Simulation summary

tetragonal AgInGeS4 (space group I-4, tetragonal) by r2SCAN + SOC => band gap Eg including spin-orbit coupling (r2SCAN) 2.06 eV